Calculated properties

Task: estimate the MACE-MPA-0 (machine-learned potential) result for Co7Ge (Fm-3m).
Answer: bulk modulus B 199 GPa

Q: What does PET-MAD-S 1.6+D3(BJ) (machine-learned potential) give for KLiSnS2 (C2/m)?
A: The bulk modulus B is 19 GPa.

Task: estimate the PET-MAD-S 1.6 (machine-learned potential) result for Hg2Ge2P3As (C2).
Answer: bulk modulus B 69 GPa

Q: What does HSE06 give for Sn3Si5 (I-42m)?
A: The bulk modulus B is 72 GPa.

Q: What does PET-OMat-S (machine-learned potential) give for Ni2AuGa (Cmmm)?
A: The bulk modulus B is 159 GPa.

Task: estimate the HSE06 result for TiRh4Al3 (P4/mmm).
Answer: bulk modulus B 219 GPa

Q: What does PET-OMat-S (machine-learned potential) give for Mg4RhCu (I422)?
A: The bulk modulus B is 61 GPa.

Task: estimate the PET-OMAD-S (machine-learned potential) result for MgBe2Zn2S5 (R3m).
Answer: bulk modulus B 76 GPa

Q: What does SevenNet-l3i5 (machine-learned potential) give for Rb2InAlS4 (P2/m)?
A: The bulk modulus B is 49 GPa.

Q: What does PET-OMAD-S (machine-learned potential) give for AlPO4 (I-4)?
A: The bulk modulus B is 19 GPa.
In the lab, AlPO4 (berlinite, P3121) shows a bulk modulus of 29.3 GPa (single crystal, 298 K, adiabatic).

Task: estimate the PET-OMat-S (machine-learned potential) result for Cd2Zn2S3Se (P3m1).
Answer: bulk modulus B 55 GPa

Task: estimate the PET-OMat-S (machine-learned potential) result for AgHg2BS4 (I-4).
Answer: bulk modulus B 61 GPa

Q: What does PBEsol give for Cu2CdSiS2Se2 (Fmm2)?
A: The bulk modulus B is 77 GPa.

Task: estimate the MACE-MPA-0 (machine-learned potential) result for Hf2ZrGa3Al6 (Fmmm).
Answer: bulk modulus B 104 GPa

Task: estimate the HSE06 result for VAl2 (Cmmm).
Answer: bulk modulus B 134 GPa

Q: What does HSE06 give for BaZnCd3 (I4mm)?
A: The bulk modulus B is 36 GPa.